TiOs3O8 (P2, No. 3) was studied in DFT (PBEsol), where its G-modulus equals 116.4 GPa and its Young's modulus of elasticity equals 304 GPa.

ZrTaN3 (R3c, No. 161) was studied in r2SCAN meta-GGA, where its G-modulus equals 80.2 GPa and its Young's modulus of elasticity equals 217 GPa.

Fe5CoGe2 (Pn-3m) was studied in r2SCAN meta-GGA, where its G-modulus equals 57 GPa and its Young's modulus of elasticity equals 153 GPa.

Fe3AsO6 (Cm, No. 8) was studied in r2SCAN+U, where its G-modulus equals 22 GPa and its Young's modulus of elasticity equals 58 GPa.

Within r2SCAN meta-GGA, MnSi2P4 (Cm, No. 8) is found to have a G-modulus of 92 GPa and a Young's modulus of elasticity of 217 GPa.

Within r2SCAN meta-GGA, Nb2VMn3 (R-3m, No. 166) is found to have a G-modulus of 99 GPa and a Young's modulus of elasticity of 242 GPa.

Zn3MoO6 (P31m) was studied in r2SCAN meta-GGA, where its G-modulus equals 16 GPa and its Young's modulus of elasticity equals 43 GPa.

Within r2SCAN meta-GGA, UCo2B (Cmcm, No. 63) is found to have a G-modulus of 37 GPa and a Young's modulus of elasticity of 103 GPa.

W2FeB2 (P4/mbm, No. 127) was studied in r2SCAN meta-GGA, where its G-modulus equals 199 GPa and its Young's modulus of elasticity equals 493 GPa.

Cr2Ge3O9 (C2/c) was studied in r2SCAN meta-GGA, where its G-modulus equals 131 GPa and its Young's modulus of elasticity equals 330 GPa.

Within r2SCAN meta-GGA, ZrTi2NbVN5 (R3m, No. 160) (no spin) is found to have a G-modulus of 136 GPa and a Young's modulus of elasticity of 353 GPa.

Mg5Zn2NiTe8 (Imm2) was studied in r2SCAN meta-GGA, where its G-modulus equals 15 GPa and its Young's modulus of elasticity equals 40 GPa.

BaSr7Ti4Tc4O24 (Pmmm) was studied in r2SCAN meta-GGA, where its G-modulus equals 108 GPa and its Young's modulus of elasticity equals 273 GPa.

Within r2SCAN+D4, Cu2WS7 (Cm) is found to have a G-modulus of 11 GPa and a Young's modulus of elasticity of 28 GPa.

Zr5NbC5 (C2/m, No. 12) was studied in r2SCAN meta-GGA, where its G-modulus equals 146 GPa and its Young's modulus of elasticity equals 357 GPa.

Mn2FeGe (I-4m2, No. 119) was studied in r2SCAN meta-GGA, where its G-modulus equals 61 GPa and its Young's modulus of elasticity equals 150 GPa.